Calculated properties

Al(CH3)3I* → Al(CH3)3* + I* on Mo(111) by r2SCAN+rVV10//rev-vdW-DF2 (remark: this method puts whole depositions too far uphill) → reaction energy E_rxn, non-interacting separate adsorbates -2.41 eV
Si22C22O33H66 model of organosilicate glass (SiCOH) with a methyl-to-silicon ratio of 1, reaction Si-O + HBr → Si-Br + H-O of one molecule with one Si-O bond, a single typical 1.63 Å bond between the attacked Si (bound to 3 O, 1 C) and the leaving O (bound to 2 Si, bond angle 148°) by PBE0-D3(BJ) on r2SCAN+rVV10 geometries (remark: the same calculation in r2SCAN+rVV10 missed its lab check on reaction energies; the glass is a bond-switching model) → product-state energy with the free molecule plus empty glass as the zero of energy (negative = more stable) 0.43 eV
the reaction WO(OH)* → WO2* + H* on W(110) by r2SCAN+rVV10//rev-vdW-DF2 (remark: this method puts whole depositions too far uphill) → reaction energy E_rxn, non-interacting separate adsorbates -0.81 eV
a-SiO2 with a surface OH coverage of 4.1 per nm², reaction Mo(cht)(CO)3 → Mo(cht)(CO)2* + CO (Mo(cht)(CO)3 = tricarbonyl(cycloheptatriene)molybdenum) at a full inhibitor layer of (dimethylamino)trimethylsilane (bound by SiMe3(NMe2) + H* → SiC3H9* + C2H7N; 2.8 per nm²), lateral cell area: 1.45 nm² by optB88-vdW//r2SCAN+rVV10 (remark: not checked against measurements; one patch of a glass that a learned potential made; the slab has a lower form) → energy of the separated products relative to the separated reactants 1.43 eV
monoclinic ZrO2(-111), hydroxylated (4.5 bridging OH per nm²), reaction Ru(tmm)(CO)3 → Ru(tmm)(CO)2* + CO (Ru(tmm)(CO)3 = tricarbonyl(trimethylenemethane)ruthenium) at a full inhibitor layer of butanethiol (bound by BuSH + OH* → C4H9S* + H2O; 3.0 per nm²), less one molecule per cell,, lateral cell area: 1.33 nm² by ωB97M-V//r2SCAN+rVV10 (remark: not checked against measurements; other bonds change too) → reaction energy from the separated reactants to the adsorbed products -0.15 eV, energy of the separated products relative to the separated reactants 0.15 eV
the reaction C2H4* → 2 CH2* on Co/Si-terminated CoSi(100) by optB88-vdW//rev-vdW-DF2 (remark: not checked against measurements) → reaction energy E_rxn, non-interacting separate adsorbates 0.61 eV
reaction ScCp2* + AlH(CH3)2Cl* → Sc(CH3)Cp2* + AlH(CH3)Cl* on Al/Sc-terminated Al3Sc(111) by rev-vdW-DF2 (remark: this method puts whole depositions too far uphill) → reaction energy E_rxn, non-interacting separate adsorbates 0.24 eV
a-Al2O3 with a surface OH coverage of 7.2 per nm², reaction [C2H3O2]* + Ru(tmm)(CO)3 → [C2H3O2]Ru(tmm)(CO)2* + CO (Ru(tmm)(CO)3 = tricarbonyl(trimethylenemethane)ruthenium) at a full inhibitor layer of acetic acid (bound by AcOH + OH* → C2H3O2* + H2O; 5.4 per nm²), lateral cell area: 1.11 nm² by ωB97M-V//r2SCAN+rVV10 (remark: not checked against measurements; one patch of a glass that a learned potential made; the reference layer relaxed to a lower form; the slab has a lower form) → reaction energy from the separated reactants to the adsorbed products 0.36 eV, energy of the separated products relative to the separated reactants 0.50 eV
decomposition of chemisorbed or physisorbed Al(CH3)Cl to surface-bound Al(CH3) and Cl on Al/Ni-terminated NiAl(110) by RPBE//rev-vdW-DF2 (remark: this method puts whole depositions too far uphill) → reaction energy E_rxn, non-interacting separate adsorbates 0.49 eV
formation of NH* and C* from CNH* on the Ni-terminated (100) facet of δ-phase Ni2Si (axis convention b < a < c) by rev-vdW-DF2 (remark: not checked against measurements) → reaction energy E_rxn, non-interacting separate adsorbates 0.78 eV
decomposition of chemisorbed or physisorbed Al(C2H5)F to surface-bound Al(C2H5) and F on Al/Co-terminated CoAl(110) by optB88-vdW//rev-vdW-DF2 (remark: this method puts whole depositions too far uphill) → reaction energy E_rxn, non-interacting separate adsorbates 0.59 eV
the reaction Al(CH3)2ClI* → Al(CH3)ClI* + CH3* on Al-terminated Al3Ti(110) by RPBE//rev-vdW-DF2 (remark: this method puts whole depositions too far uphill) → reaction energy E_rxn, non-interacting separate adsorbates -0.18 eV
NiCl2* + SiCl3* → NiCl* + SiCl4* on NiSi(111) (Ni/Si termination) by rev-vdW-DF2 (remark: this method puts whole depositions too far uphill) → reaction energy E_rxn, non-interacting separate adsorbates 0.79 eV
the reaction RhCl(PF3)2* → Rh(PF3)2* + Cl* on Rh(211) by RPBE//rev-vdW-DF2 (remark: this method puts whole depositions too far uphill; a bond is so stretched that an adsorbate may be little more than its pieces) → reaction energy E_rxn, non-interacting separate adsorbates -0.83 eV
H/Si(001)-(2×1) with one Sn atom at the nearest like surface site not directly bonded to the active site, reaction H* + H* → H2(g) (recombinative desorption) at the two atoms of one dimer (Si-H and Si-H), 2.36 nm² slab cell by HSE06-D3(BJ)//r2SCAN+rVV10 (remark: not checked against measurements) → overall reaction energy, products separated 2.19 eV, reaction energy, final state = products on the surface before desorption 2.11 eV, desorption energy of the gas-phase product 0.08 eV
reaction MoCp2(NH)* → MoCp2* + NH* on Mo/N-terminated β-Mo2N(001) by r2SCAN+rVV10//rev-vdW-DF2 (remark: this method puts whole depositions too far uphill; the program warned about an electronic state) → reaction energy E_rxn, non-interacting separate adsorbates -0.40 eV
bare germanium (001) wafer surface, 2×1 reconstructed, reaction B (second layer) + Ge (top layer) → B (top layer) + Ge (second layer) (direct exchange between the top two layers; the two bonded atoms swap places directly, with no adatom or vacancy to help), 2.56 nm² slab cell by rev-vdW-DF2//r2SCAN+rVV10 (remark: not checked against measurements; a bare dimer is flat rather than buckled in some state) → ΔrE 0.30 eV, energy of reaction to the product, lowest-energy site found 0.16 eV
the reaction AlH3* + CuI* → AlH3I* + Cu* on Cu(111) by r2SCAN+rVV10//rev-vdW-DF2 (remark: this method puts whole depositions too far uphill; a bond is so stretched that an adsorbate may be little more than its pieces) → reaction energy E_rxn, non-interacting separate adsorbates 0.23 eV
Nb(110) + 0.8 Cl nm⁻² (terrace), etch step *Nb + *Cl → NbCl(g) (the Nb is an adatom, and takes Cl from the terrace), lateral cell area of 1.23 nm² by rev-vdW-DF2//r2SCAN+rVV10 (remark: not checked against measurements; its electronic state is in doubt) → ΔEr for forming the adsorbed products, before they desorb 0.20 eV
the reaction iPr-amd* + H2O* → HiPr-amd* + OH* on Co(0001), HiPr-amd: N,N'-diisopropylacetamidine, iPr-amd: N,N'-diisopropylacetamidinate by r2SCAN+rVV10//rev-vdW-DF2 (remark: not checked against measurements) → reaction energy E_rxn, non-interacting separate adsorbates -0.29 eV
the reaction CH3NH* → CH3* + NH* on Si-terminated tetragonal WSi2(112) by optB88-vdW//rev-vdW-DF2 (remark: not checked against measurements) → reaction energy E_rxn, non-interacting separate adsorbates -0.82 eV
Cl-terminated Si0.5Ge0.5(100)-(2×1) with one Cl per dimer atom, etch step (*Ge)SiCl3 + *Ge-Cl → *Ge-*Ge + SiCl4(g), where the two that stay were already bonded before the step (SiCl4 leaving, with a neighbour's Cl; once the site has reacted with 2 HCl), reacting Si initially has nearest neighbors Cl at 2.03, 2.03 and 2.04 Å and Ge at 2.43 Å and loses its bond to the one at 2.43 Å, 1.22 nm² cell by r2SCAN+rVV10 (remark: not checked against measurements; includes the strain of a crowded layer; may include the relief of strain in an etched pit; one random arrangement of the alloy) → reaction energy (to the adsorbed products, before desorption) 0.25 eV
hydroxylated monoclinic HfO2(-111), with 2.3 terminal OH and 2.3 bridging OH per nm², reaction O-H* + O-Hf(NMe2)3* → (O)2Hf(NMe2)2* + HNMe2 (later ligand exchange; following O-H* + Hf(NMe2)4 → O-Hf(NMe2)3* + HNMe2; the grafted Hf is bonded to two O of the surface), 1.31 nm² cell by rev-vdW-DF2//r2SCAN+rVV10 (remark: not checked against measurements) → overall reaction energy, products separated 1.58 eV, overall reaction energy to separated products, best site found 0.95 eV, reaction energy, final state = products on the surface before desorption 0.52 eV, desorption energy of the gas-phase product 1.06 eV
the reaction CH2NH2* → CHNH2* + H* on Si/Ti-terminated C54-TiSi2(131) (axes a < b < c) by rev-vdW-DF2 (remark: not checked against measurements) → reaction energy E_rxn, non-interacting separate adsorbates 0.10 eV
the reaction CH3C(O)CHC(CH2)O* → CH2C(O)CHC(CH2)O* + H* on Ru(0001) by r2SCAN+rVV10//rev-vdW-DF2 (remark: not checked against measurements) → reaction energy E_rxn, non-interacting separate adsorbates -0.65 eV
the reaction SiCl* + H* → HCl* + Si* on Si-terminated IrSi(011) (axes b < a < c) by optB88-vdW//rev-vdW-DF2 (remark: not checked against measurements) → reaction energy E_rxn, non-interacting separate adsorbates 1.13 eV
elementary step *TaF → *Ta + *F on the Al-terminated (110) surface of Al3Ta by r2SCAN+rVV10//rev-vdW-DF2 (remark: this method puts whole depositions too far uphill) → reaction energy E_rxn, non-interacting separate adsorbates 0.88 eV
surface reaction Rh(CH2CCH2)(CO)2(a) → Rh(CO)2(a) + CH2CCH2(a) on Si-terminated MnP-structured RhSi(011) (axes b < a < c) by r2SCAN+rVV10//rev-vdW-DF2 (remark: this method puts whole depositions too far uphill) → reaction energy E_rxn, non-interacting separate adsorbates 0.12 eV
amorphous ZrSiO4 network, reaction Zr-O + H2O → Zr-OH + H-O of one molecule with one Zr-O bond, one typical site: 2.23 Å bond, attacked Zr with 7 O neighbors, leaving O with 4 Zr neighbors, angles to the bond 97°, 109° and 140° by r2SCAN+rVV10 (remark: this method missed its lab check on reaction energies; a learned potential made the glass; other bonds change too; the search is unsure in glasses with a metal; the attacked bond doesn't fully break) → product-state energy with the free molecule plus empty glass as the zero of energy (negative = more stable) 0.70 eV
Ir(111) + 8.8 F nm⁻² (terrace), etch step *IrF4 + *F → IrF5(g) (the Ir is an adatom, and takes F from the terrace), lateral cell area of 1.02 nm² by r2SCAN+rVV10 (remark: not checked against measurements; its electronic state is in doubt; the initial surface has a lower form; the open-shell product is less sure) → ΔE_rxn including desorption of the products 3.97 eV
OH-terminated a-WO3 (4.1 OH/nm²) as a model for tungsten native oxide, reaction [C4H12NSi]H* + MoO2Cl2 → [C4H12NSi]MoO2Cl* + HCl at a full inhibitor layer of bis(dimethylamino)dimethylsilane (bound by SiMe2(NMe2)2 + 2 H* → SiC4H13N* + C2H7N; 2.0 per nm²), lateral cell area: 1.46 nm² by rev-vdW-DF2//r2SCAN+rVV10 (remark: not checked against measurements; a product has no bond to the surface, and might desorb; one patch of a glass that a learned potential made; other bonds change too; the reference layer relaxed to a lower form) → reaction energy from the separated reactants to the adsorbed products -0.45 eV, energy of the separated products relative to the separated reactants -0.10 eV
scission of surface-bound COH into surface-bound OH and a carbon adatom on the Co/Si termination of CoSi2(110) by RPBE//rev-vdW-DF2 (remark: not checked against measurements) → reaction energy E_rxn, non-interacting separate adsorbates -0.68 eV